DFT results

According to optB88-vdW//rev-vdW-DF2, NH2 adsorbed on the Ru(0001) surface with 1.9 preadsorbed Cp ligands per nm² (lateral cell area: 1.59 nm²) (remark: the same calculation in rev-vdW-DF2 missed its lab check on clean surfaces; the clean surface's cell may differ in width) has a ΔΔE_ads vs. clean surface (positive = weaker binding) of 0.11 eV.
At the r2SCAN+rVV10//rev-vdW-DF2 level, H2 adsorbed on Mo(110) precovered with 7.1 CO per nm² (1.12 nm² cell) (remark: the same calculation in rev-vdW-DF2 missed its lab check on clean surfaces; it may split as it lands) shows a ΔΔE_ads vs. clean surface (positive = weaker binding) of 0.17 eV.